First-principles data

Compound & Space group & Case & Method & Remark & Result \\
\hline
Mn2CrSe6 & C2/m, monoclinic & absolute temperature 300 K & r2SCAN+rVV10 & - & median phonon group velocity (heat-carrying modes, κ_max direction) 1.9 km/s; median lifetime of heat-carrying phonons along the direction of highest thermal conductivity 20 ps \\
C6H8BKN4 & Cmc21, orthorhombic & free holes & HSE06 + SOC & The holes are so heavy that they may hop rather than move in bands, which the calculation assumes & S (900 K, doping 1e+18 cm⁻³) 872 μV/K; S (900 K, doping 1e+19 cm⁻³) 674 μV/K; S (900 K, doping 1e+20 cm⁻³) 476 μV/K; S (900 K, doping 1e+21 cm⁻³) 277 μV/K \\
Ca2V2O7 & P-1, triclinic & V 2p core-level photoemission, reference: vanadium, in space group 229 & r2SCAN & - & core-level-to-VBM binding energy difference 514.38 eV; core-electron binding energy shift (ΔCEBE) 2.28 eV; initial-state contribution to the binding energy shift 0.20 eV; core-hole screening contribution to the binding energy shift 2.08 eV \\
Co2AlSi2 & P-3m1, trigonal & - & r2SCAN & - & rms atomic displacement of cobalt per Cartesian direction at 0 K 0.037 angstrom; rms atomic displacement of aluminum per Cartesian direction at 0 K 0.048 angstrom; rms atomic displacement of silicon per Cartesian direction at 0 K 0.047 angstrom \\